DFT results

* ZrTiTe6 (P-1): PET-OMat-S (machine-learned potential) (remark: doubtful: it includes the strain energy of another functional's geometry) formation energy -0.60 eV/atom
* Hf2TiS2Se4 (C2/m), nanosheet, 1-layer-thick film: PET-OMat-S (machine-learned potential) (remark: doubtful: it includes the strain energy of another functional's geometry) formation energy -1.33 eV/atom
* Y6PSb5 (C2/m): HSE06 (remark: doubtful: it includes the strain energy of another functional's geometry) formation energy -1.45 eV/atom
* SrAgAl3Ga3 (P4mm): r2SCAN formation energy -0.26 eV/atom
* TaRu (Cmmm): PET-OMat-S (machine-learned potential) formation energy -0.31 eV/atom
* HfZrIr2Sb2 (P-42m): r2SCAN formation energy -0.78 eV/atom
* W2Mo4AlGa (Pmmm): LAK (remark: doubtful: it includes the strain energy of another functional's geometry) formation energy -0.14 eV/atom
* Y3Zn2Ag (P-3m1): SCAN (remark: doubtful: it includes the strain energy of another functional's geometry) formation energy -0.44 eV/atom
* Au4In3Sn3 (P3m1): PBEsol formation energy -0.22 eV/atom
* NbNiCuAl (F-43m): PBEsol formation energy -0.29 eV/atom
* Ca8CuNi3 (Pm): BEEF-vdW (remark: doubtful: it includes the strain energy of another functional's geometry) formation energy -0.13 eV/atom
* MgZnSiO4 (Imma): SevenNet-0 (machine-learned potential) formation energy -2.28 eV/atom
* YSc4Ir5 (P4/mmm): SevenNet-l3i5 (machine-learned potential) formation energy -0.98 eV/atom
* Hf6Ta4AlGaC4 (Cm): MACE-MPA-0 (machine-learned potential) formation energy -0.53 eV/atom
* TaNbC (P3m1): r2SCAN formation energy -0.68 eV/atom
* CaAlSi (I41md): r2SCAN+D3(BJ) (remark: doubtful: it includes the strain energy of another functional's geometry) formation energy -0.45 eV/atom
* PoBiBr (P3m1): PET-MAD-S 1.6+D3(BJ) (machine-learned potential) formation energy -0.57 eV/atom
* LaY5As6 (C2/m): MS-PBEl (remark: doubtful: it includes the strain energy of another functional's geometry) formation energy -1.63 eV/atom
* Sr2Sb2O2S3 (C2/m): HSE06 formation energy -1.58 eV/atom
* Y4CuIn (P21/m): r2SCAN+SOC (remark: doubtful: it includes the strain energy of another functional's geometry) formation energy -0.31 eV/atom
* NdRu2CP (Cmcm): PET-OMat-S (machine-learned potential) formation energy -0.66 eV/atom
* NiRhCo8Pt (Cm): PBEsol formation energy 0.01 eV/atom
* AgAu3In8 (P422): SG4 formation energy -0.15 eV/atom
* Ti2Co7 (Fmmm): r2SCAN (remark: doubtful) formation energy -0.18 eV/atom